Task: estimate the r2SCAN meta-GGA result for AuRh2Sr6 [P-31m, trigonal].
Answer: electric field gradient (EFG) Vzz at gold nuclei -1.14 ×10²¹ V/m², ηQ(Au) 0.00, absolute value of eQV_zz/h at the gold nucleus 15.0 MHz and Au NQR frequency ν_NQR (highest line) 7.52 MHz

Task: estimate the r2SCAN meta-GGA result for AuPt2Cr [P4/mmm, tetragonal].
Answer: electric field gradient (EFG) Vzz at gold nuclei -7.34 ×10²¹ V/m², ηQ(Au) 0.00, absolute value of eQV_zz/h at the gold nucleus 97.1 MHz and Au NQR frequency ν_NQR (highest line) 48.5 MHz

Task: estimate the r2SCAN meta-GGA result for PtMg3Y3Ge2 [P-62m, hexagonal].
Answer: electric field gradient (EFG) Vzz at platinum nuclei 15.0 ×10²¹ V/m² and ηQ(Pt) 0.00

Q: What does r2SCAN meta-GGA give for Sc4NS [C2/m, monoclinic]?
A: The electric field gradient (EFG) Vzz at nitrogen nuclei is -0.40 ×10²¹ V/m², the ηQ(N) is 0.21, the absolute value of eQV_zz/h at the nitrogen nucleus is 0.198 MHz, the N NQR frequency ν_NQR (highest line) is 0.159 MHz, the electric field gradient (EFG) Vzz at sulfur nuclei is -1.85 ×10²¹ V/m² and the ηQ(S) is 0.86.

Q: What does r²SCAN+rVV10 give for Au2SrSiSe4 [I222, orthorhombic]?
A: The electric field gradient (EFG) Vzz at gold nuclei is -39.5 ×10²¹ V/m² and the ηQ(Au) is 0.01.

Q: What does r2SCAN meta-GGA give for HgBaF4 [C2/c, monoclinic]?
A: The electric field gradient (EFG) Vzz at mercury nuclei is -30.9 ×10²¹ V/m² and the ηQ(Hg) is 0.90.

Q: What does r2SCAN meta-GGA give for Pt2Pd4Mg2B [I4/mmm, tetragonal]?
A: The electric field gradient (EFG) Vzz at palladium nuclei is -2.52 ×10²¹ V/m².

Q: What does r2SCAN meta-GGA give for Au6Ca2Ge [Fm-3m, cubic]?
A: The electric field gradient (EFG) Vzz at gold nuclei is -14.6 ×10²¹ V/m², the ηQ(Au) is 0.00, the absolute value of eQV_zz/h at the gold nucleus is 193 MHz and the Au NQR frequency ν_NQR (highest line) is 96.5 MHz.